At the PBEsol level, MgCdZn₃Te₅ (space group R3m) shows a bulk modulus of 45 GPa.
At the HSE06 level, CsAuZnTe₂ (space group Cmme) shows a bulk modulus of 16 GPa.
According to PBEsol, W₂MoSi₆ (space group C222) has a bulk modulus of 231 GPa.
According to PET-OMat-S (machine-learned potential), CoNiHg2 (space group P4/mmm) (remark: not the ground state) has a bulk modulus of 116 GPa.
At the LDA level, AgZnVO4 (space group I-4) shows a bulk modulus of 72 GPa.
According to Stillinger-Weber (force field), CdHg₂Zn₂Se₅ (space group R3m) has a bulk modulus of 58 GPa.
At the PBEsol level, Cs₃KRb₂Au₃Br₃ (space group Cm) shows a bulk modulus of 12 GPa.
At the PBEsol level, Gd₃ZrO (space group P-4m2) shows a bulk modulus of 79 GPa.
At the PBEsol level, Y₂CdCu (space group P4/mmm) shows a bulk modulus of 70 GPa.
At the HSE06 level, Sc2Zn2Sn (space group Cmmm) shows a bulk modulus of 79 GPa.
According to PBEsol, Y₃ZrO (space group Pm-3m) has a bulk modulus of 81 GPa.
At the PET-OMAD-S (machine-learned potential) level, Ta₂WMoP₄ (space group P3m1) shows a bulk modulus of 211 GPa.
At the PBEsol level, InGaSe2 (space group Pmn21) shows a bulk modulus of 33 GPa.
According to PBEsol, AgSbO₃ (silver antimonate) (space group C2/m) has a bulk modulus of 94 GPa.
At the PET-OMat-S (machine-learned potential) level, Ti4WCo3 (space group P4/mmm) shows a bulk modulus of 163 GPa.
At the LDA level, Hg₃PbS₄ (space group P-43m) shows a bulk modulus of 62 GPa.
At the PBEsol level, AgBS₂ (space group I-42d) shows a bulk modulus of 105 GPa.
According to PBEsol, GaAl4P2As3 (space group I-4m2) has a bulk modulus of 77 GPa.
According to PBEsol, CaLaZnTaO₆ (space group Cm) has a bulk modulus of 154 GPa.
At the SevenNet-l3i5 (machine-learned potential) level, YCuNiB₂C (space group I-4m2) shows a bulk modulus of 158 GPa.
At the PET-OMat-S (machine-learned potential) level, Sc₂Zn (space group Cmcm) shows a bulk modulus of 64 GPa.
At the HSE06 level, CoGaGe (space group F-43m) shows a bulk modulus of 143 GPa.
At the PBEsol level, Ti₃Mo₂WB₆ (space group C2) shows a bulk modulus of 286 GPa.
According to PBEsol, La₃As₂S (space group Immm) has a bulk modulus of 77 GPa.